Simulation summary

Crystal	Symmetry	Case	Method	Remark	Result
CaIn₂LaRh₄(112̄0) surface	P6̄m2, no. 187	4.5 Å thick	PBEsol	-	calculated band gap E_g 0.00 eV
Co₈InZr₃	P3m1, no. 156	-	PBEsol	-	density of states within about 0.4 eV of the Fermi energy 1.265 states/eV per atom; spin polarization near the Fermi level -23.47 %; maximum site-projected spin moment 0.757 μ_B
FeNiPt₂(100) surface	I4̄m2, no. 119	9.3 Å thick	MS-B86bl	-	density of states within about 0.2 eV of the Fermi energy 0.855 states/eV per atom; spin polarization near the Fermi level -41.85 %; maximum site-projected spin moment 3.292 μ_B
Zr3In	I4/mmm	Hf substituting for Zr (site 1 of 2), 1 in 27	r2SCAN	-	density of states within about 0.4 eV of the Fermi energy 0.873 states/eV per atom
AsBaCu	I4₁md, no. 109	-	PET-OMat-S+D3(BJ) (machine-learned potential)	-	formation energy per atom -0.68 eV/atom
Ru4RhAl5	-	(110) film, about 9 Å thick ({310} on the underlying cubic axes)	HSE06	-	E_vac − E_F 4.16 eV
As₂IrSc₆(101̄0) surface	P6̄2m, no. 189	19.0 Å thick	HSE06	doubtful: it includes the strain energy of another functional's geometry	surface energy σ 0.83 J/m²
Se₃YZr(010) surface	P2₁/m, no. 11	3.8 Å thick	r2SCAN	-	valence band maximum below the vacuum level 4.42 eV